DFT results

Compound & Space group & Functional & ε$_{∞}$ & Lattice contribution to the permittivity ε$_{latt}$ & n & Birefringence δ & Below-gap reflectance & Electronic polarizability α$_{e}$ [Å³ per formula unit] \\
\hline
SrIn2S4 & Cccm & r2SCAN and r2SCAN+rVV10 & 5.20 & 4.66 & 2.28 & 0.295 & 0.152 & 25.0 \\